DFT results

| Compound | Case | Method | Remark | Result |
|---|---|---|---|---|
| hydroxylated hexagonal La2O3(0001) (10.0 OH/nm²) | reaction [C6H6N]* + Ru(EtCp)2 → EtCp* + [C6H6N]Ru(EtCp) (Ru(EtCp)2 = bis(ethylcyclopentadienyl)ruthenium) at a full inhibitor layer of aniline (bound by aniline + OH* → C6H6N* + H2O; 3.3 per nm²), 1.20 nm² cell, gas at 10 Pa | transition-state theory on ωB97M-V//r2SCAN+rVV10 | not checked against measurements; from a constrained structure, not a true saddle; the final products' energy is unknown; the slab has a lower form; the surface has many forms, and lower ones may exist; with estimated vibrations | common logarithm of the net per-site reaction rate in s⁻¹ at 150 °C, competition from other reactions ignored -60.4; common logarithm of the net per-site reaction rate in s⁻¹ at 250 °C, competition from other reactions ignored -49.1; common logarithm of the net per-site reaction rate in s⁻¹ at 350 °C, competition from other reactions ignored -41.5 |
| pristine (100) surface of TiN | reaction Ru(tmm)(CO)3 → Ru(tmm)(CO)2* + CO* (Ru(tmm)(CO)3 = tricarbonyl(trimethylenemethane)ruthenium) at a full inhibitor layer of butanoic acid (bound by nPrCOOH → C4H7O2* + ½ H2; 5.6 per nm²), less one molecule per cell,, 1.78 nm² cell | r2SCAN+rVV10 | not checked against measurements; its electronic state is in doubt | adsorbed-product state energy with respect to the isolated reactants 0.57 eV |